Simulation summary

LiNiO2 (R-3m), at 10 GPa / r2SCAN meta-GGA / electronic density of states near the Fermi level (within about 0.2 eV) 0.537 states/eV per atom / average electron speed at the Fermi level 1.833 10⁵ m/s / spin polarization P close to the Fermi level 100 % / maximum atom-resolved spin moment 0.915 μB